DFT results

Crystal & Functional & Breaking B-H bond distance at the TS [Å] & Rigid-slab imaginary frequency at the first-order saddle point, given as a positive number [cm-1] & q_ads(TS), net Bader charge [e] & ZPE(TS) − ZPE(reactant state) [eV] \\
\hline
BHN(CH₃)₂* → BN(CH₃)₂* + H* on Mo(321) & rev-vdW-DF2 & 1.62 & 535 & -0.80 & -0.07 \\